4-atom Ti nucleus on a Pt(111) substrate, energetically best mounded or standing shape | r2SCAN+rVV10 | shortest intracluster Ti–Ti distance 2.69 Å | d_min to surface Pt 2.43 Å | overall charge state of the cluster from Bader charge analysis 3.25 e | Σm_Hirshfeld over the cluster atoms (spin only) 4.0 μ_B | binding energy of the cluster to the surface, relative to the free cluster in the same frozen geometry (positive if bound) 14.96 eV